Calculated properties

Calculations on the reaction Pt(cod)* + O* → Pt* + cyclo[CH(O)CH2CH2CHCHCH2CH2CH]* on Pt(111) (cod: 1,5-cyclooctadiene) with rev-vdW-DF2 (remark: the saddle is only one stage's, and another may be higher; DFT didn't follow the whole path) yield a r(Pt···C) of the scissile bond in the transition structure of 2.62 Å, a C–O distance in the transition state, forming bond of 1.43 Å, a magnitude of the imaginary frequency at the transition state in the rigid-slab approximation of 142 1/cm, a net adsorbate charge at the transition state from Bader analysis of -0.27 e and a zero-point energy correction to the forward activation energy of -0.06 eV.